According to r2SCAN, orthorhombic SnZnMg14 in Amm2, No. 38 has a ΔHf of 0.0 eV/atom. At the r2SCAN+rVV10 level, Pt2Te in Cmcm shows a Re(ε) at 633 nm of -3.6 and an Im(ε) at 633 nm of 20. According to r2SCAN+U, monoclinic MnTa2P6O21 in P21/c, No. 14 has a 2p orbital population per O atom (occupied states) of 4.8 and a centroid of the occupied O 2p PDOS (E_VBM = 0) of -5.09 eV. According to r2SCAN, orthorhombic Al4NiBa in Cmcm, No. 63 has an interband ε2 at 3 eV of 13 and an interband ε2 at 5 eV of 5.9.